DFT results

Formula	System	Method	Remark	Result
unsupported (011) nanosheet comprising 12 cationic layers of orthorhombic Pca21-HfO2	polar direction c, 37 Å² surface cell with 1 F⁻ attached to the positive face and 1 O exchanged for F on the negative face	r2SCAN+rVV10	not checked against measurements	vertical distance from cation layer 1 to cation layer 2, counted from the surface with positive bound charge 1.391 Å; vertical distance from cation layer 2 to cation layer 3, counted from the surface with positive bound charge 1.965 Å; vertical distance from cation layer 3 to cation layer 4, counted from the surface with positive bound charge 1.728 Å; vertical distance from cation layer 4 to cation layer 5, counted from the surface with positive bound charge 1.807 Å; vertical distance from cation layer 5 to cation layer 6, counted from the surface with positive bound charge 1.763 Å; vertical distance from cation layer 6 to cation layer 7, counted from the surface with positive bound charge 1.785 Å
unsupported (001) thin film of I41/amd anatase TiO2 with a thickness of 6 metal-atom layers	2×2 cell, with 1 × (O replaced by 2 Cl) on each face per 57 Å² cell	r2SCAN+rVV10	not checked against measurements	cation interlayer distance d_1,2, counted from the surface and averaged over the two sides of the slab 2.355 Å; cation interlayer distance d_2,3, counted from the surface and averaged over the two sides of the slab 2.384 Å; cation interlayer distance d_3,4, counted from the surface and averaged over the two sides of the slab 2.382 Å
a free-standing (010) film of 6 cation layers cut from monoclinic (P21/c) Hf0.5Zr0.5O2	Hf and Zr in alternate planes, with 1 × (O replaced by NH) on each face per 27 Å² cell	r2SCAN+rVV10	not checked against measurements	cation interlayer distance d_1,2, counted from the surface and averaged over the two sides of the slab 2.382 Å; cation interlayer distance d_2,3, counted from the surface and averaged over the two sides of the slab 2.650 Å; cation interlayer distance d_3,4, counted from the surface and averaged over the two sides of the slab 2.587 Å
a free-standing (101) film of 8 cation layers cut from polar orthorhombic (Pca21) ZrO2	polar axis c, with 1 × (O replaced by 2 F) on each face per 37 Å² cell, faces named by its polarization as cut	r2SCAN+rVV10	not checked against measurements; the film left that phase as it relaxed, and what it became depends on the search	vertical distance from cation layer 1 to cation layer 2, counted from the surface with positive bound charge 1.498 Å; vertical distance from cation layer 2 to cation layer 3, counted from the surface with positive bound charge 2.112 Å; vertical distance from cation layer 3 to cation layer 4, counted from the surface with positive bound charge 1.583 Å; vertical distance from cation layer 4 to cation layer 5, counted from the surface with positive bound charge 2.068 Å; vertical distance from cation layer 5 to cation layer 6, counted from the surface with positive bound charge 1.583 Å; vertical distance from cation layer 6 to cation layer 7, counted from the surface with positive bound charge 2.112 Å
a free-standing (01-12) film of 3 cation layers cut from α (corundum, R-3c) Ga2O3	indexed on a 5.0 × 5.0 × 13.4 Å cell, bare	r2SCAN+rVV10	not checked against measurements	cation sublattice layer spacing L1–L2 (L1 at the face with the higher vacuum level E_vac) 2.017 Å; cation sublattice layer spacing L2–L3 (L1 at the face with the higher vacuum level E_vac) 1.374 Å
a free-standing (0001) film of 6 cation layers cut from wurtzite (P63mc) GaN	2×2 cell, with 3 × (OH⁻ added on the positive face and H⁺ added on the negative face) per 35 Å² cell	r2SCAN+rVV10	not checked against measurements	vertical distance from cation layer 1 to cation layer 2, counted from the surface with positive bound charge 2.590 Å; vertical distance from cation layer 2 to cation layer 3, counted from the surface with positive bound charge 2.592 Å; vertical distance from cation layer 3 to cation layer 4, counted from the surface with positive bound charge 2.592 Å; vertical distance from cation layer 4 to cation layer 5, counted from the surface with positive bound charge 2.594 Å; vertical distance from cation layer 5 to cation layer 6, counted from the surface with positive bound charge 2.599 Å
(11-20) slab in vacuum with 10 cation layers cleaved from bulk wurtzite AlN (space group P6_3mc)	3 H2O(ads) per side per cell, cell area 27 Å²	r2SCAN+rVV10	not checked against measurements	cation interlayer distance d_1,2, counted from the surface and averaged over the two sides of the slab 2.370 Å; cation interlayer distance d_2,3, counted from the surface and averaged over the two sides of the slab 1.583 Å; cation interlayer distance d_3,4, counted from the surface and averaged over the two sides of the slab 1.534 Å; cation interlayer distance d_4,5, counted from the surface and averaged over the two sides of the slab 1.558 Å; cation interlayer distance d_5,6, counted from the surface and averaged over the two sides of the slab 1.545 Å